DFT results

[HSE06 on r²SCAN+rVV10 geometries] wurtzite GaN with In on 25% of the cation sites, stress-free, one quasi-random Ga36In12N48 cell (remark: this method missed its lab check): calculated band gap (counting any defect levels) = 2.37 eV
[r²SCAN+rVV10] a parallel bilayer of MoS2 in AbA BcB stacking, under a vertical pressure of 8 GPa, sites lettered from the bottom, anions in capitals (remark: not checked against measurements): calculated band gap = 0.70 eV
[DFT-r2SCAN] Gd-doped polar orthorhombic Hf0.5Zr0.5O2 (Pca2₁) with Gd on 18.8% of cation sites and charge-compensating vacancies on 4.69% of O sites, cell and ions relaxed to zero stress, single Hf13Zr13Gd6O61 SQS cell (remark: not checked against measurements; the polar phase is strongly distorted; a more distorted form of the stress-free polar phase is lower; 4f levels left out): calculated band gap (counting any defect levels) = 4.26 eV
[DD-PBE0 on r²SCAN+rVV10 geometries] BaTiO3 perovskite, strained (001) film, lattice-matched in plane to SrRuO3, P4mm structure (remark: not checked against measurements): calculated band gap = 3.37 eV